Task: estimate the DFT (r2SCAN) result for Lu3NiGa2In3 (P-62m, No. 189).
Answer: electronic density of states near the Fermi level (within about 0.4 eV) 0.274 states/eV per atom

Task: estimate the DFT (r2SCAN) result for a film, in (010) orientation, of In5P4Sb (thickness ≈ 11 Å, indexed as {110} in the underlying cubic cell, As substituted for the outermost P).
Answer: calculated VBM–CBM gap 0.71 eV

Task: estimate the hybrid DFT (HSE06) result for LiAl2In3S4Se4 (P-4, No. 81).
Answer: volumetric mass density 3.994 g cm⁻³, ⟨dNN⟩ 2.363 Å, cell length a 5.513 Å, cell parameter along the c axis 11.62 Å, average nearest-neighbor distance around In (CN = 4) 2.560 Å and average nearest-neighbor distance around Al (CN = 4) 2.335 Å

Q: What does DFT (PBEsol) give for the Ti2NbC(100) surface (C2/m, No. 12) (film 9.9 angstroms in thickness)?
A: The E_vac − EF is 4.10 eV.